Simulation summary

When Pd2Fe7 (P-31m) (on the lattice of Co2Fe7) is calculated with PBEsol+DMFT, the calculated band gap is 0.00 eV. We ran PBEsol on Al3P2As (No. 119) (+1.5% equibiaxial strain in (001), other strain components zero) and found that its calculated band gap is 1.37 eV. We ran HSEsol+SOC on TiNbCN (No. 99) and found that its calculated band gap is 0.00 eV. We ran HSE06 on Au2HgSnTeSe3 (No. 8) (remark: doubtful) and found that its calculated band gap is 0.23 eV.